First-principles data

When the vapor-phase conversion of B(CH3)3 and SiCl(CH3)3 into BCl(CH3)2 and Si(CH3)4 by exchange of ligands is calculated with ωB97X-D3(BJ), the B–C bond distance (reacting bond, first reactant) is 1.58 Å, the Mayer bond index for the B-C bond that reacts in the first reactant is 1.19, the first reactant's Hirshfeld charge on boron is 0.20 e, the second reactant's reacting Si–Cl bond length is 2.08 Å, the Mayer bond order (MBO) of the reactive Si–Cl bond in the second reactant is 1.09 and the net atomic charge of Si in the second reactant from Hirshfeld analysis is 0.39 e.
When the gas-phase protonolysis TS for B(CH3)3 + N2H4 → B(CH3)2(NHNH2) + CH4 (singlet path) is calculated with ωB97X-D3(BJ), the bond-breaking B···C distance is 1.87 Å, the Mayer bond order of the scissile boron–carbon bond is 0.68, the bond-breaking H···N distance is 1.33 Å, the Mayer bond order of the scissile hydrogen–nitrogen bond is 0.36, the d(B–N) of the forming bond is 1.60 Å and the Mayer bond order of the developing boron–nitrogen bond is 0.85.